First-principles data

At the revPBE level, 4H hexagonal metallic silver(0001) (film thickness 7.0 Å) (remark: doubtful) shows a mean density of states in a window of roughly ±0.2 eV centred on E<sub>F</sub> of 0.302 states/eV per atom.
According to rev-vdW-DF2, NbWTe4 [P-6m2] has a B<sub>0</sub> of 40 GPa.
According to LDA, a 2D sheet of Hf<sub>3</sub>S<sub>5</sub>Te [Cm] (1 ML) has an electron work function of 5.22 eV.
According to optB88-vdW, the (10-10) surface of Ba2SrPt3Sb3 [R32] (9.1 Å film) has a mean density of states in a window of roughly ±0.2 eV centred on E<sub>F</sub> of 0.531 states/eV per atom.
According to PBEsol, a (0 0 1) slab of high-temperature clinoenstatite (magnesium metasilicate) [C2/c] (film thickness 7.4 Å) has a surface energy γ of 1.29 J m-2.
According to PET-OMat-S (machine-learned potential), Mg<sub>2</sub>AsI(11-20) [R3m] (film thickness 4.5 Å) has a surface energy γ of 0.24 J m-2.
At the SCAN level, Cd3HgSeTe3 [Cm] (remark: doubtful: it includes the strain energy of another functional's geometry) shows a ΔE<sub>mix</sub> vs. Cm Cd<sub>4</sub>SeTe<sub>3</sub> and Cm Hg<sub>4</sub>SeTe<sub>3</sub> of 3.048 meV per atom.
According to r2SCAN, rock-salt calcium monoselenide(1 1 0) (film thickness 8.3 Å) has an average distance from each atom to its closest neighbor of 2.858 Å, a slab thickness between the outermost nuclei of 6.393 Å and a shortest interatomic distance of 2.831 Å.